Simulation summary

compound  symmetry  case  functional  remark  result
RbGeBr2I  P21/m  neutral I-on-Ge antisite, 30-atom cell  DD-r²SCANH  -  computed E_LUMO − E_HOMO 2.111 eV; M_tot per cell 1 μB; largest local magnetic moment (spin contribution) 0.188 μB
CsLi2BiBr6  R-3  Pd substituting for Li, 1 in 6  DD-r²SCANH  -  computed E_LUMO − E_HOMO 4.361 eV; M_tot per cell 1 μB; largest local magnetic moment (spin contribution) 0.772 μB
BaSrAgSb  F-43m, cubic  neutral Ag_Sr, supercell of 32 atoms  DFT-HSE06  -  computed E_LUMO − E_HOMO 0.000 eV
InGa3P3As  R3m  neutral P-on-Ga antisite (site 2 of 3), 32-atom cell  DFT (LDA)  -  computed E_LUMO − E_HOMO 0.000 eV
HfPtGe  Pnma, orthorhombic  neutral V_Ge, supercell of 24 atoms  DFT-r2SCAN  -  computed E_LUMO − E_HOMO 0.000 eV
β-HgS  F-43m  Te substituting for Hg, 1 in 16  HISS  -  computed E_LUMO − E_HOMO 0.840 eV
In3Ga3As5Sb  Pmm2  Pb substituting for In (next to 4 As), 1 in 6  DFT-r2SCAN  -  computed E_LUMO − E_HOMO 0.000 eV
NaCaYF6  P3, trigonal  neutral F_i, supercell of 27 atoms  DD-RSH-CAM  -  computed E_LUMO − E_HOMO 9.106 eV; M_tot per cell 1 μB; largest local magnetic moment (spin contribution) 0.820 μB
BaCuN  P42/mmc  -  SOGGA  -  computed E_LUMO − E_HOMO 0.000 eV
ordered ZrI2.5Cl0.5  Amm2, orthorhombic  Te_I (site 2 of 3), 20% Te substitution  r²SCAN+rVV10  -  computed E_LUMO − E_HOMO 0.000 eV
FePtSb6  C2/m, monoclinic  -  DFT-PBEsol  -  computed E_LUMO − E_HOMO 0.100 eV
RbSbTe2  R3m  neutral Sb interstitial, 28-atom cell  DFT-HSE06  -  computed E_LUMO − E_HOMO 0.000 eV
InGa4NAs4  Cm, monoclinic  neutral V_As (site 4 of 4), supercell of 30 atoms  HISS  -  computed E_LUMO − E_HOMO 0.151 eV; M_tot per cell 1 μB; largest local magnetic moment (spin contribution) 0.061 μB
ordered In0.875Ga0.125As  I-4m2, tetragonal  Te_As (next to 4 In), site fraction 1/16  DFT-r2SCAN  -  computed E_LUMO − E_HOMO 0.000 eV
Mg2Ac4Ni2O11N  Pm  close pair  DFT-HSE06  -  computed E_LUMO − E_HOMO 1.453 eV; M_tot per cell 2 μB; largest local magnetic moment (spin contribution) 0.881 μB
L12 Pd3Sn  Pm-3m  Y substituting for Sn, 1 in 8  r²SCAN+D3(BJ)-ATM  -  computed E_LUMO − E_HOMO 0.000 eV
MoSTe  P3m1, trigonal  neutral H_i, supercell of 36 atoms  DFT-HSE06  -  computed E_LUMO − E_HOMO 0.000 eV; M_tot per cell 1 μB; largest local magnetic moment (spin contribution) 0.579 μB
Pd8ON15  R-3, rhombohedral  dopants on nearby sites  DFT-r2SCAN  -  computed E_LUMO − E_HOMO 0.000 eV
Ba2CoReO6  Fm-3m, cubic  Cd_Co, site fraction 1/4  r²SCAN+rVV10  not the ground state  computed E_LUMO − E_HOMO 0.000 eV
Pt2CuS4  P2/m, monoclinic  Ag_Cu, 25% Ag substitution  GFN1-xTB (tight binding)  -  computed E_LUMO − E_HOMO 0.060 eV
RuSbP  Pmn21  neutral Sb vacancy, 24-atom cell  DFT (LDA)  -  computed E_LUMO − E_HOMO 0.000 eV
ordered InAs0.75Sb0.25  Pmm2, orthorhombic  Sn_In (next to 4 As), site fraction 1/16  DFT-HSE06  -  computed E_LUMO − E_HOMO 0.000 eV
delafossite AgAlO2  R-3m  Ta substituting for Ag, 1 in 7  DFT-HSE06  -  computed E_LUMO − E_HOMO 1.003 eV; M_tot per cell 2 μB
pyrite-type SnO2  Pa-3  As substituting for O, 1 in 16  DFT-HSE06  -  computed E_LUMO − E_HOMO 0.000 eV